With LAK on r2SCAN geometries, we obtain for a Zn atom (neighbours O at 2.05, 2.07, 2.15, 2.20 and 2.46 Å; nearest metal Ga at 2.77 Å; 3.36 Å from the defect) at an O vacancy holding one H (charge 0; as H on metal; the missing O was bonded to 2 In and 1 Ga; nearest metals Ga at 1.7 Å, In at 2.0 Å, In at 2.4 Å, Ga at 3.3 Å and Zn at 3.4 Å) in amorphous InGaZnO4 (cooled at 3 K/ps) (remark: a learned potential made the glass; it may ionize in a larger cell; this form is never the stable one in HSE06) a net s spin on the atom (in its PAW sphere) of 0.034 electrons, a net p spin on the atom (in its PAW sphere) of 0.029 electrons and a net d spin on the atom (in its PAW sphere) of 0.016 electrons. With r2SCAN, we obtain for an O atom (neighbours Ga at 1.89 Å (which has 4 O), Ga at 1.95 Å (5 O), Ga at 1.98 Å (5 O); 3.2 Å from the defect) at an O vacancy holding one H (charge 0; as H on metal; the missing O was bonded to 2 Ga and 1 Zn; nearest metals Zn at 1.7 Å, Ga at 1.8 Å, Ga at 2.2 Å, Zn at 3.8 Å and Zn at 3.8 Å) in amorphous ternary oxide containing gallium and zinc in a mole ratio of 2 to 1 (remark: a learned potential made the glass; the structure isn't a minimum in HSE06; it may ionize in a larger cell; this form is never the stable one in HSE06) a net s spin on the atom (in its PAW sphere) of 0.008 electrons and a net p spin on the atom (in its PAW sphere) of 0.052 electrons. Calculations on a Zn atom (neighbours O at 1.90, 2.05 and 2.09 Å; nearest metal Zn at 2.65 Å; 1.9 Å from the defect) at an O vacancy holding one H (charge 0; as H on metal; the missing O was bonded to 1 Ga and 3 Zn; nearest metals Zn at 1.8 Å, Ga at 1.9 Å, Zn at 1.9 Å, Zn at 2.0 Å and Zn at 3.7 Å) in amorphous Ga-Zn oxide (Ga:Zn = 1:1) with LAK on r2SCAN geometries (remark: a learned potential made the glass; it may ionize in a larger cell; this form is never the stable one in HSE06) yield a net s spin on the atom (in its PAW sphere) of 0.084 electrons, a net p spin on the atom (in its PAW sphere) of 0.062 electrons and a net d spin on the atom (in its PAW sphere) of 0.005 electrons. Calculations on an H atom (neighbours Zn at 1.69 Å (which has 2 O), In at 1.84 Å (4 O); nearest O at 2.78 and 2.79 Å) at an O vacancy holding one H (charge 0; as H on metal; the missing O was bonded to 2 In and 1 Zn; nearest metals Zn at 1.8 Å, In at 2.2 Å, In at 2.3 Å, Zn at 2.9 Å and Ga at 3.5 Å) in amorphous In-Ga-Zn oxide (In:Ga:Zn = 2:1:2) with r2SCAN (remark: a learned potential made the glass; it may ionize in a larger cell; this form is never the stable one in HSE06) yield a net s spin on the atom (in its PAW sphere) of 0.010 electrons. Calculations on an O atom (neighbours Ga at 1.79 Å (which has 4 O), Ga at 1.87 Å (5 O), Ga at 2.02 Å (4 O); 2.72 Å from the defect) at an O vacancy holding one H (charge 0; as H on metal; the missing O was bonded to 3 Ga; nearest metals Ga at 1.5 Å, Ga at 1.7 Å, Ga at 2.7 Å, Ga at 2.8 Å and Ga at 3.4 Å) in amorphous Ga$_2$O$_3$ (a-Ga$_2$O$_3$) with r2SCAN (remark: a learned potential made the glass; this form is never the stable one in HSE06) yield a net s spin on the atom (in its PAW sphere) of 0.006 electrons and a net p spin on the atom (in its PAW sphere) of 0.045 electrons. Calculations on an In atom (neighbours O at 2.06, 2.08, 2.09, 2.13 and 2.18 Å; nearest metal Ga at 3.00 Å; 5.25 Å from the defect) at an O vacancy holding one H (charge 0; as H on metal; the missing O was bonded to 1 In and 2 Ga; nearest metals Ga at 1.8 Å, In at 2.1 Å, Ga at 2.8 Å, In at 3.5 Å and Ga at 3.7 Å) in amorphous ternary oxide containing indium and gallium in a mole ratio of 1 to 1 with LAK on r2SCAN geometries (remark: a learned potential made the glass; it may ionize in a larger cell; this form is never the stable one in HSE06) yield a net s spin on the atom (in its PAW sphere) of 0.003 electrons, a net p spin on the atom (in its PAW sphere) of 0.001 electrons and a net d spin on the atom (in its PAW sphere) of 0.001 electrons. With r2SCAN, we obtain for a Zn atom (neighbours O at 1.91, 1.95 and 2.09 Å; H at 1.68 Å; nearest metal In at 3.03 Å; 1.68 Å from the defect) at an O vacancy holding one H (charge 0; as H on metal; the missing O was bonded to 1 In, 1 Ga and 2 Zn; nearest metals Zn at 1.8 Å, Ga at 1.9 Å, Zn at 2.1 Å, In at 2.6 Å and Zn at 3.3 Å) in amorphous In-Ga-Zn oxide (In:Ga:Zn = 4:2:3) (remark: a learned potential made the glass; it may ionize in a larger cell; this form is never the stable one in HSE06) a net s spin on the atom (in its PAW sphere) of 0.001 electrons, a net p spin on the atom (in its PAW sphere) of 0.007 electrons and a net d spin on the atom (in its PAW sphere) of 0.005 electrons. Calculations on an O atom (neighbours Ga at 1.86 Å (which has 5 O), Ga at 1.86 Å (3 O), Zn at 1.99 Å (5 O); 3.25 Å from the defect) at an O vacancy (charge +1; the missing O was bonded to 3 Ga; nearest metals Ga at 1.9 Å, Ga at 2.1 Å, Ga at 2.9 Å, Ga at 3.0 Å and Zn at 3.5 Å) in amorphous ternary oxide containing gallium and zinc in a mole ratio of 5 to 1 with r2SCAN (remark: a learned potential made the glass; this form is never the stable one in HSE06) yield a net s spin on the atom (in its PAW sphere) of 0.004 electrons and a net p spin on the atom (in its PAW sphere) of 0.040 electrons. With LAK on r2SCAN geometries, we obtain for an O atom (neighbours Ga at 1.85 Å (which has 3 O), Ga at 1.91 Å (4 O), Ga at 2.04 Å (5 O); 2.05 Å from the defect) at an O vacancy with one H 2.0 Å away (charge 0; as H on metal; the missing O was bonded to 2 Ga and 1 Zn; the metals nearest to the vacant site are Ga at 1.6 Å, Zn at 2.1 Å, Ga at 2.3 Å, Ga at 3.1 Å and Zn at 3.1 Å) in a-InGaZnO (In:Ga:Zn = 1:2:1) (remark: a learned potential made the glass; this form is never the stable one in HSE06) a net s spin on the atom (in its PAW sphere) of 0.004 electrons and a net p spin on the atom (in its PAW sphere) of 0.045 electrons. Calculations on an O atom (neighbours Ga at 1.84 Å (which has 4 O), Zn at 1.92 Å (3 O), Zn at 1.93 Å (4 O); 2.74 Å from the defect) at an O vacancy with one H 2.1 Å away (charge 0; as H on metal; the missing O was bonded to 1 Ga and 3 Zn; the metals nearest to the vacant site are Ga at 1.7 Å, Zn at 2.1 Å, Zn at 2.4 Å, Zn at 2.4 Å and Zn at 3.3 Å) in amorphous ternary oxide containing gallium and zinc in a mole ratio of 1 to 2 with r2SCAN (remark: a learned potential made the glass; it may ionize in a larger cell; this form is never the stable one in HSE06) yield a net s spin on the atom (in its PAW sphere) of 0.012 electrons and a net p spin on the atom (in its PAW sphere) of 0.043 electrons. Calculations on an O atom (neighbours Ga at 1.81 Å (which has 4 O), Zn at 1.95 Å (4 O), In at 2.06 Å (4 O); 2.77 Å from the defect) at an O vacancy with one H 3.1 Å away (charge 0; as H on metal; the missing O was bonded to 2 Ga and 1 Zn; the metals nearest to the vacant site are In at 1.9 Å, Zn at 2.2 Å, Ga at 2.7 Å, In at 3.0 Å and Ga at 3.1 Å) in amorphous In-Ga-Zn oxide (In:Ga:Zn = 1:1:2) with LAK on r2SCAN geometries (remark: a learned potential made the glass; it may ionize in a larger cell; this form is never the stable one in HSE06) yield a net s spin on the atom (in its PAW sphere) of 0.008 electrons and a net p spin on the atom (in its PAW sphere) of 0.074 electrons.